Relaxed structures from a DFT study of the reaction Cl* → Cl(g) (desorption of a radical) at a surface As atom on otherwise clean AlAs(001)-c(4×4)β

They can include metastable forms and reference structures, such as a clean host or a free molecule. Learned potentials proposed many of the starting structures, and made any amorphous part.

A slab (Al24As38ClH12, net moment 1 μB), relaxed in r2SCAN+rVV10 with the first 28 atoms held:
75
Lattice="11.331 0 0 0 11.331 0 0 0 25" pbc="T T F"
H 0.594 0.594 6
H 6.259 0.594 6
H 2.239 2.239 6
H 7.904 2.239 6
H 5.072 5.072 6
H 10.737 5.072 6
H 0.594 6.259 6
H 6.259 6.259 6
H 2.239 7.904 6
H 7.904 7.904 6
H 5.072 10.737 6
H 10.737 10.737 6
As 1.416 1.416 6.994
As 7.082 1.416 6.994
As 4.249 4.249 6.994
As 9.915 4.249 6.994
As 1.416 7.082 6.994
As 7.082 7.082 6.994
As 4.249 9.915 6.994
As 9.915 9.915 6.994
Al 2.833 0 8.41
Al 8.498 0 8.41
Al 0 2.833 8.41
Al 5.665 2.833 8.41
Al 2.833 5.665 8.41
Al 8.498 5.665 8.41
Al 0 8.498 8.41
Al 5.665 8.498 8.41
As 9.908 1.431 9.835
As 4.229 1.476 9.827
As 1.471 4.231 9.831
As 7.108 4.221 9.817
As 4.222 7.105 9.828
As 9.917 7.125 9.823
As 1.426 9.908 9.816
As 7.127 9.918 9.832
Al 5.695 0.06 11.206
Al 5.641 5.626 11.202
Al 0.051 5.698 11.198
Al 2.872 8.573 11.25
Al 0.025 0.011 11.261
Al 2.89 2.893 11.32
Al 8.538 2.865 11.262
Al 8.626 8.617 11.27
As 7.123 7.105 12.454
As 10.003 4.267 12.613
As 4.243 10.033 12.599
As 1.469 1.418 12.65
As 7.107 1.464 12.684
As 1.429 7.144 12.657
As 4.299 4.268 12.805
As 9.992 9.98 12.818
Al 5.7 8.535 13.787
Al 8.516 5.714 13.856
Al 11.282 2.715 14.054
Al 2.845 5.774 14.114
Al 2.871 0.035 14.155
Al 8.586 0.192 14.183
Al 5.64 2.709 14.229
Al 0.223 8.628 14.222
As 1.142 4.441 15.326
As 7.072 9.836 15.291
As 7.188 4.406 15.415
As 9.813 7.097 15.398
As 4.458 7.18 15.356
As 4.19 1.401 15.704
As 10.024 1.471 15.699
As 1.529 10.049 15.724
As 8.964 3.4 16.841
As 10.728 5.282 16.849
As 3.473 8.96 16.785
As 5.303 10.798 16.768
As 6.297 6.216 16.933
As 8.033 8.076 16.869
Cl 8.402 5.846 18.629

A slab (Al24As38ClH12, net moment 1 μB), relaxed in r2SCAN+rVV10 with the first 28 atoms held:
75
Lattice="11.331 0 0 0 11.331 0 0 0 25" pbc="T T F"
H 0.594 0.594 6
H 6.259 0.594 6
H 2.239 2.239 6
H 7.904 2.239 6
H 5.072 5.072 6
H 10.737 5.072 6
H 0.594 6.259 6
H 6.259 6.259 6
H 2.239 7.904 6
H 7.904 7.904 6
H 5.072 10.737 6
H 10.737 10.737 6
As 1.416 1.416 6.994
As 7.082 1.416 6.994
As 4.249 4.249 6.994
As 9.915 4.249 6.994
As 1.416 7.082 6.994
As 7.082 7.082 6.994
As 4.249 9.915 6.994
As 9.915 9.915 6.994
Al 2.833 0 8.41
Al 8.498 0 8.41
Al 0 2.833 8.41
Al 5.665 2.833 8.41
Al 2.833 5.665 8.41
Al 8.498 5.665 8.41
Al 0 8.498 8.41
Al 5.665 8.498 8.41
As 9.909 1.435 9.833
As 4.227 1.469 9.832
As 1.469 4.227 9.832
As 7.104 4.222 9.82
As 4.222 7.104 9.82
As 9.916 7.129 9.822
As 1.435 9.909 9.833
As 7.129 9.915 9.822
Al 5.693 0.037 11.195
Al 5.615 5.615 11.202
Al 0.037 5.693 11.195
Al 0.042 0.042 11.267
Al 2.881 2.881 11.329
Al 8.554 2.884 11.259
Al 2.884 8.554 11.259
Al 8.638 8.638 11.261
As 7.117 7.117 12.411
As 7.109 1.453 12.642
As 10.009 4.264 12.629
As 1.453 7.109 12.642
As 4.264 10.009 12.629
As 1.449 1.449 12.698
As 4.267 4.267 12.822
As 10.009 10.009 12.815
Al 8.508 5.744 13.808
Al 5.744 8.508 13.808
Al 2.876 0.039 14.154
Al 8.624 0.262 14.156
Al 5.612 2.655 14.172
Al 0.039 2.876 14.153
Al 2.655 5.612 14.172
Al 0.262 8.624 14.156
As 7.144 4.357 15.283
As 4.357 7.144 15.283
As 9.872 7.132 15.287
As 7.132 9.872 15.287
As 4.217 1.365 15.719
As 10.013 1.551 15.712
As 1.365 4.217 15.719
As 1.551 10.013 15.712
As 8.934 3.488 16.783
As 10.773 5.331 16.774
As 5.994 5.995 16.777
As 8.315 8.314 16.77
As 3.487 8.934 16.783
As 5.331 10.773 16.773
Cl 4.601 4.602 17.793
